First-principles data

crystal, space group, system, method, result
TaAlBa2O6, Fm-3m, "temperature: 300, mass of: Ba, mass: 87.6", "Boltzmann equation in the hybrid HSE06, with Ba's mass set to 87.6", "average lattice thermal conductivity at 300 K from the Boltzmann transport equation (HSE06, mass of one element changed) 7.47 W/(m·K); κL along the highest-κL direction with one element's mass modified (BTE, HSE06, 300 K) 7.47 W/(m·K); lattice thermal conductivity along the least conductive direction at 300 K (BTE, HSE06, atomic mass of one element changed) 7.47 W/(m·K); ratio of maximum to minimum directional lattice thermal conductivity at 300 K from the Boltzmann transport equation with HSE06 and a modified atomic mass for one element 1.00; directionally averaged lattice thermal conductivity of the isotopically pure crystal at 300 K from the Boltzmann transport equation using HSE06, with an altered atomic mass for one element 7.49 W/(m·K); mean relative phonon linewidth at 300 K (BTE, HSE06, one element's mass changed) 1.94 %"
BiPbSe3, R3m, -, r²SCAN+rVV10, density 7.68 g/cm³; ΔE vs. competing phases 110 meV/atom; cohesive energy per atom 3.13 eV per atom; DOS(EF) 0.70 per eV per atom